{"compound": "LaNi2Si", "space_group": "R-3m", "system": "orientation-averaged, single crystal, diffuse surface scattering (p = 0)", "method": "r2SCAN + a Boltzmann size-effect model", "remark": "not checked against measurements; its bulk resistivity comes from a calculation that missed its lab check", "thin-film resistivity at 295 K (5 nm thick) [μΩ cm]": 39.6, "thin-film resistivity at 295 K (10 nm thick) [μΩ cm]": 31.5, "thin-film resistivity at 295 K (20 nm thick) [μΩ cm]": 27.3, "thin-film resistivity at 295 K (50 nm thick) [μΩ cm]": 24.8}
{"compound": "body-centered cubic V", "system": "orientation-averaged, single crystal, diffuse surface scattering (p = 0)", "method": "RPBE + a Boltzmann size-effect model", "remark": "the mean free path is too short for Boltzmann transport to be reliable", "thin-film resistivity at 295 K (5 nm thick) [μΩ cm]": 29.0, "thin-film resistivity at 295 K (10 nm thick) [μΩ cm]": 27.3, "thin-film resistivity at 295 K (20 nm thick) [μΩ cm]": 26.4, "thin-film resistivity at 295 K (50 nm thick) [μΩ cm]": 26.0}
{"compound": "Ti2Rh", "space_group": "I4/mmm", "system": "(100) single crystal, in-plane transport perpendicular to [010], fully diffuse surface scattering (p = 0)", "method": "r2SCAN + a Boltzmann size-effect model", "remark": "not checked against measurements; its bulk resistivity comes from a calculation that missed its lab check", "thin-film resistivity at 295 K (5 nm thick) [μΩ cm]": 46.6, "thin-film resistivity at 295 K (10 nm thick) [μΩ cm]": 31.1, "thin-film resistivity at 295 K (20 nm thick) [μΩ cm]": 22.8}
{"compound": "LuNi2Si2", "space_group": "I4/mmm", "system": "orientation-averaged, single crystal, diffuse surface scattering (p = 0)", "method": "r2SCAN + spin-orbit coupling + a Boltzmann size-effect model", "remark": "not checked against measurements; its bulk resistivity comes from a calculation that missed its lab check", "thin-film resistivity at 295 K (5 nm thick) [μΩ cm]": 28.4, "thin-film resistivity at 295 K (10 nm thick) [μΩ cm]": 23.1, "thin-film resistivity at 295 K (20 nm thick) [μΩ cm]": 20.3, "thin-film resistivity at 295 K (50 nm thick) [μΩ cm]": 18.8}
{"compound": "Cu3Au-type HfRh3", "system": "(111)-oriented single crystal, current direction [10-1], completely diffuse boundary scattering at the surfaces", "method": "r2SCAN + a Boltzmann size-effect model", "remark": "not checked against measurements; its bulk resistivity comes from a calculation that missed its lab check", "thin-film resistivity at 295 K (5 nm thick) [μΩ cm]": 19.6, "thin-film resistivity at 295 K (10 nm thick) [μΩ cm]": 15.4, "thin-film resistivity at 295 K (20 nm thick) [μΩ cm]": 13.2}
{"compound": "Cu2As", "space_group": "P4/nmm", "system": "(100)-oriented single crystal, current direction [010], completely diffuse boundary scattering at the surfaces", "method": "r2SCAN + a Boltzmann size-effect model", "remark": "not checked against measurements; its bulk resistivity comes from a calculation that missed its lab check", "thin-film resistivity at 295 K (5 nm thick) [μΩ cm]": 21.6, "thin-film resistivity at 295 K (10 nm thick) [μΩ cm]": 16.8, "thin-film resistivity at 295 K (20 nm thick) [μΩ cm]": 14.4}
{"compound": "CaZn2Al2", "space_group": "I4/mmm", "system": "orientation-averaged, single crystal, diffuse surface scattering (p = 0)", "method": "PBEsol + a Boltzmann size-effect model", "remark": "not checked against measurements; its bulk resistivity comes from a calculation that missed its lab check", "thin-film resistivity at 295 K (5 nm thick) [μΩ cm]": 19.1, "thin-film resistivity at 295 K (10 nm thick) [μΩ cm]": 14.0, "thin-film resistivity at 295 K (20 nm thick) [μΩ cm]": 11.1, "thin-film resistivity at 295 K (50 nm thick) [μΩ cm]": 9.39}
{"compound": "MnP-type NiSi", "system": "orientation-averaged, single crystal, diffuse surface scattering (p = 0)", "method": "PBEsol + a Boltzmann size-effect model", "remark": "not checked against measurements; its bulk resistivity comes from a calculation that missed its lab check", "thin-film resistivity at 295 K (5 nm thick) [μΩ cm]": 20.6, "thin-film resistivity at 295 K (10 nm thick) [μΩ cm]": 14.9, "thin-film resistivity at 295 K (20 nm thick) [μΩ cm]": 11.7, "thin-film resistivity at 295 K (50 nm thick) [μΩ cm]": 9.79}
{"compound": "HfNi2Si2", "space_group": "I4/mmm", "system": "(111) single crystal, in-plane transport perpendicular to [1-10], fully diffuse surface scattering (p = 0)", "method": "r2SCAN + a Boltzmann size-effect model", "remark": "not checked against measurements; its bulk resistivity comes from a calculation that missed its lab check", "thin-film resistivity at 295 K (5 nm thick) [μΩ cm]": 14.9, "thin-film resistivity at 295 K (10 nm thick) [μΩ cm]": 11.9, "thin-film resistivity at 295 K (20 nm thick) [μΩ cm]": 10.3}
{"compound": "WRh3", "space_group": "P63/mmc", "system": "(10-11) top surface, current in that plane and perpendicular to [-12-10], single crystal with fully diffuse surfaces", "method": "r2SCAN + a Boltzmann size-effect model", "remark": "not checked against measurements; its bulk resistivity comes from a calculation that missed its lab check", "thin-film resistivity at 295 K (5 nm thick) [μΩ cm]": 36.5, "thin-film resistivity at 295 K (10 nm thick) [μΩ cm]": 28.6, "thin-film resistivity at 295 K (20 nm thick) [μΩ cm]": 24.6}
{"compound": "CaNi2Ge2", "space_group": "I4/mmm", "system": "orientation-averaged, single crystal, diffuse surface scattering (p = 0)", "method": "PBEsol + a Boltzmann size-effect model", "remark": "not checked against measurements; its bulk resistivity comes from a calculation that missed its lab check", "thin-film resistivity at 295 K (5 nm thick) [μΩ cm]": 27.1, "thin-film resistivity at 295 K (10 nm thick) [μΩ cm]": 22.2, "thin-film resistivity at 295 K (20 nm thick) [μΩ cm]": 19.7, "thin-film resistivity at 295 K (50 nm thick) [μΩ cm]": 18.3}
{"compound": "Li2PdIn", "space_group": "F-43m", "system": "(001) single crystal, in-plane transport perpendicular to [110], fully diffuse surface scattering (p = 0)", "method": "r2SCAN + a Boltzmann size-effect model", "remark": "not checked against measurements; its bulk resistivity comes from a calculation that missed its lab check", "thin-film resistivity at 295 K (5 nm thick) [μΩ cm]": 18.3, "thin-film resistivity at 295 K (10 nm thick) [μΩ cm]": 13.4, "thin-film resistivity at 295 K (20 nm thick) [μΩ cm]": 10.8}
{"compound": "β1-NiZn", "space_group": "P4/mmm", "system": "orientation-averaged, single crystal, diffuse surface scattering (p = 0)", "method": "r2SCAN + a Boltzmann size-effect model", "remark": "not checked against measurements; its bulk resistivity comes from a calculation that missed its lab check", "thin-film resistivity at 295 K (5 nm thick) [μΩ cm]": 14.4, "thin-film resistivity at 295 K (10 nm thick) [μΩ cm]": 9.56, "thin-film resistivity at 295 K (20 nm thick) [μΩ cm]": 6.89, "thin-film resistivity at 295 K (50 nm thick) [μΩ cm]": 5.15}
{"compound": "CaCu5-type LaCu5", "system": "(0001) single crystal, in-plane transport perpendicular to [11-20], fully diffuse surface scattering (p = 0)", "method": "r2SCAN + a Boltzmann size-effect model", "remark": "not checked against measurements; its bulk resistivity comes from a calculation that missed its lab check; the phonons aren't converged", "thin-film resistivity at 295 K (5 nm thick) [μΩ cm]": 44.7, "thin-film resistivity at 295 K (10 nm thick) [μΩ cm]": 39.3, "thin-film resistivity at 295 K (20 nm thick) [μΩ cm]": 36.4}
{"compound": "φ-AgIn2", "space_group": "I4/mcm", "system": "(111) top surface, current along [10-1], single crystal with fully diffuse surfaces", "method": "r2SCAN + a Boltzmann size-effect model", "remark": "not checked against measurements; its bulk resistivity comes from a calculation that missed its lab check", "thin-film resistivity at 295 K (5 nm thick) [μΩ cm]": 23.5, "thin-film resistivity at 295 K (10 nm thick) [μΩ cm]": 18.0, "thin-film resistivity at 295 K (20 nm thick) [μΩ cm]": 15.3}
{"compound": "CrB-type NbB", "system": "orientation-averaged, single crystal, diffuse surface scattering (p = 0)", "method": "r2SCAN + a Boltzmann size-effect model", "remark": "not checked against measurements; its bulk resistivity comes from a calculation that missed its lab check", "thin-film resistivity at 295 K (5 nm thick) [μΩ cm]": 23.5, "thin-film resistivity at 295 K (10 nm thick) [μΩ cm]": 17.0, "thin-film resistivity at 295 K (20 nm thick) [μΩ cm]": 13.4, "thin-film resistivity at 295 K (50 nm thick) [μΩ cm]": 11.1}
{"compound": "B2 PdIn", "system": "(111) single crystal, in-plane transport perpendicular to [10-1], fully diffuse surface scattering (p = 0)", "method": "r2SCAN + a Boltzmann size-effect model", "remark": "not checked against measurements; its bulk resistivity comes from a calculation that missed its lab check", "thin-film resistivity at 295 K (5 nm thick) [μΩ cm]": 19.3, "thin-film resistivity at 295 K (10 nm thick) [μΩ cm]": 14.7, "thin-film resistivity at 295 K (20 nm thick) [μΩ cm]": 12.3}
{"compound": "C49 HfSi2", "space_group": "Cmcm", "system": "(010) single crystal, in-plane transport perpendicular to [001], fully diffuse surface scattering (p = 0)", "method": "r2SCAN + a Boltzmann size-effect model", "remark": "not checked against measurements; its bulk resistivity comes from a calculation that missed its lab check", "thin-film resistivity at 295 K (5 nm thick) [μΩ cm]": 23.3, "thin-film resistivity at 295 K (10 nm thick) [μΩ cm]": 18.8, "thin-film resistivity at 295 K (20 nm thick) [μΩ cm]": 16.3}
{"compound": "LiRuIn2", "space_group": "Fm-3m", "system": "(110) top surface, current along [1-10], single crystal with fully diffuse surfaces", "method": "r2SCAN + a Boltzmann size-effect model", "remark": "not checked against measurements; its bulk resistivity comes from a calculation that missed its lab check", "thin-film resistivity at 295 K (5 nm thick) [μΩ cm]": 18.7, "thin-film resistivity at 295 K (10 nm thick) [μΩ cm]": 14.9, "thin-film resistivity at 295 K (20 nm thick) [μΩ cm]": 13.0}
{"compound": "MgAlSi", "space_group": "Pnma", "system": "(100)-oriented single crystal, current direction [010], completely diffuse boundary scattering at the surfaces", "method": "r2SCAN + a Boltzmann size-effect model", "remark": "not checked against measurements; its bulk resistivity comes from a calculation that missed its lab check", "thin-film resistivity at 295 K (5 nm thick) [μΩ cm]": 12.6, "thin-film resistivity at 295 K (10 nm thick) [μΩ cm]": 10.5, "thin-film resistivity at 295 K (20 nm thick) [μΩ cm]": 9.32}
{"compound": "Pd5ZnP", "space_group": "P4/mmm", "system": "(110) single crystal, in-plane transport perpendicular to [1-10], fully diffuse surface scattering (p = 0)", "method": "r2SCAN + a Boltzmann size-effect model", "remark": "not checked against measurements; its bulk resistivity comes from a calculation that missed its lab check", "thin-film resistivity at 295 K (5 nm thick) [μΩ cm]": 19.9, "thin-film resistivity at 295 K (10 nm thick) [μΩ cm]": 15.5, "thin-film resistivity at 295 K (20 nm thick) [μΩ cm]": 13.1}
{"compound": "YRu2Si2", "space_group": "I4/mmm", "system": "(101)-oriented single crystal, current direction [010], completely diffuse boundary scattering at the surfaces", "method": "r2SCAN + a Boltzmann size-effect model", "remark": "not checked against measurements; its bulk resistivity comes from a calculation that missed its lab check", "thin-film resistivity at 295 K (5 nm thick) [μΩ cm]": 39.0, "thin-film resistivity at 295 K (10 nm thick) [μΩ cm]": 28.6, "thin-film resistivity at 295 K (20 nm thick) [μΩ cm]": 23.2}
{"compound": "rock-salt SnP", "system": "orientation-averaged, single crystal, diffuse surface scattering (p = 0)", "method": "r2SCAN + a Boltzmann size-effect model", "remark": "not checked against measurements; its bulk resistivity comes from a calculation that missed its lab check", "thin-film resistivity at 295 K (5 nm thick) [μΩ cm]": 18.7, "thin-film resistivity at 295 K (10 nm thick) [μΩ cm]": 13.8, "thin-film resistivity at 295 K (20 nm thick) [μΩ cm]": 11.3, "thin-film resistivity at 295 K (50 nm thick) [μΩ cm]": 9.90}
{"compound": "NiB", "space_group": "Cmcm", "system": "orientation-averaged, single crystal, diffuse surface scattering (p = 0)", "method": "PBEsol + a Boltzmann size-effect model", "remark": "not checked against measurements; its bulk resistivity comes from a calculation that missed its lab check", "thin-film resistivity at 295 K (5 nm thick) [μΩ cm]": 21.0, "thin-film resistivity at 295 K (10 nm thick) [μΩ cm]": 15.7, "thin-film resistivity at 295 K (20 nm thick) [μΩ cm]": 12.8, "thin-film resistivity at 295 K (50 nm thick) [μΩ cm]": 11.1}
{"compound": "rock-salt HfN", "space_group": "Fm-3m", "system": "(001) single crystal, in-plane transport perpendicular to [110], fully diffuse surface scattering (p = 0)", "method": "r2SCAN + a Boltzmann size-effect model", "remark": "not checked against measurements; its bulk resistivity comes from a calculation that missed its lab check", "thin-film resistivity at 295 K (5 nm thick) [μΩ cm]": 20.3, "thin-film resistivity at 295 K (10 nm thick) [μΩ cm]": 17.8, "thin-film resistivity at 295 K (20 nm thick) [μΩ cm]": 16.5}
{"compound": "D022 Al3V", "space_group": "I4/mmm", "system": "D0_22 structure, orientation-averaged, single crystal, diffuse surface scattering (p = 0)", "method": "RPBE + a Boltzmann size-effect model", "remark": "not checked against measurements; its bulk resistivity comes from a calculation that missed its lab check", "thin-film resistivity at 295 K (5 nm thick) [μΩ cm]": 119, "thin-film resistivity at 295 K (10 nm thick) [μΩ cm]": 83.0, "thin-film resistivity at 295 K (20 nm thick) [μΩ cm]": 62.0, "thin-film resistivity at 295 K (50 nm thick) [μΩ cm]": 47.5}
{"compound": "Au3In", "space_group": "Pmmn", "system": "top surface (101), transport within that plane at right angles to [010], monocrystalline, completely diffuse boundary scattering, cell chosen with a < b", "method": "r2SCAN + a Boltzmann size-effect model", "remark": "not checked against measurements; its bulk resistivity comes from a calculation that missed its lab check", "thin-film resistivity at 295 K (5 nm thick) [μΩ cm]": 21.1, "thin-film resistivity at 295 K (10 nm thick) [μΩ cm]": 16.0, "thin-film resistivity at 295 K (20 nm thick) [μΩ cm]": 13.4}
{"compound": "W2CoB2", "space_group": "Immm", "system": "(011)-oriented single crystal, current direction [100], completely diffuse boundary scattering at the surfaces", "method": "r2SCAN + a Boltzmann size-effect model", "remark": "not checked against measurements; its bulk resistivity comes from a calculation that missed its lab check", "thin-film resistivity at 295 K (5 nm thick) [μΩ cm]": 29.2, "thin-film resistivity at 295 K (10 nm thick) [μΩ cm]": 23.5, "thin-film resistivity at 295 K (20 nm thick) [μΩ cm]": 20.7}
{"compound": "NbRh", "space_group": "Pmma", "system": "(100) single crystal, in-plane transport perpendicular to [010], fully diffuse surface scattering (p = 0)", "method": "PBEsol + a Boltzmann size-effect model", "remark": "not checked against measurements; its bulk resistivity comes from a calculation that missed its lab check; the lattice has imaginary phonons at 295 K in one or more functionals", "thin-film resistivity at 295 K (5 nm thick) [μΩ cm]": 31.2, "thin-film resistivity at 295 K (10 nm thick) [μΩ cm]": 28.2, "thin-film resistivity at 295 K (20 nm thick) [μΩ cm]": 26.8}
{"compound": "Ru2Si", "space_group": "Pnma", "system": "(101) top surface, current in that plane and perpendicular to [010], single crystal with fully diffuse surfaces", "method": "r2SCAN + a Boltzmann size-effect model", "remark": "not checked against measurements; its bulk resistivity comes from a calculation that missed its lab check", "thin-film resistivity at 295 K (5 nm thick) [μΩ cm]": 66.9, "thin-film resistivity at 295 K (10 nm thick) [μΩ cm]": 58.0, "thin-film resistivity at 295 K (20 nm thick) [μΩ cm]": 53.8}
{"compound": "YPd", "space_group": "Cmcm", "system": "(010) top surface, current in that plane and perpendicular to [100], single crystal with fully diffuse surfaces", "method": "r2SCAN + a Boltzmann size-effect model", "remark": "not checked against measurements; its bulk resistivity comes from a calculation that missed its lab check", "thin-film resistivity at 295 K (5 nm thick) [μΩ cm]": 17.9, "thin-film resistivity at 295 K (10 nm thick) [μΩ cm]": 14.6, "thin-film resistivity at 295 K (20 nm thick) [μΩ cm]": 12.6}
{"compound": "V2GaC", "space_group": "P63/mmc", "system": "(10-11) top surface, current in that plane and perpendicular to [-12-10], single crystal with fully diffuse surfaces", "method": "r2SCAN + a Boltzmann size-effect model", "remark": "not checked against measurements; its bulk resistivity comes from a calculation that missed its lab check", "thin-film resistivity at 295 K (5 nm thick) [μΩ cm]": 62.0, "thin-film resistivity at 295 K (10 nm thick) [μΩ cm]": 51.6, "thin-film resistivity at 295 K (20 nm thick) [μΩ cm]": 46.2}